{"formula": "trigonal Ba6PdCu (10-10) surface", "sg": "#163", "case": "Ba4Cu-terminated, with Ba4Pd2 beneath", "xc": "r2SCAN", "work function Φ [eV]": 2.4}
{"formula": "Hf6CoGa2", "sg": "P-62m", "case": "(11-20) surface, ending in 2 Hf over CoGa2", "xc": "r2SCAN", "work function Φ [eV]": 3.5}
{"formula": "Sr", "sg": "Fm-3m", "case": "(100) surface, ending in Sr over Sr", "xc": "r2SCAN", "work function Φ [eV]": 2.6, "experiment": "Sr (Fm-3m): work function = 2.6 eV (value at 0 K)"}
{"formula": "orthorhombic FeGaAl (010) surface", "sg": "#47", "case": "FeAl-terminated, with Ga beneath", "xc": "r2SCAN", "work function Φ [eV]": 4.8}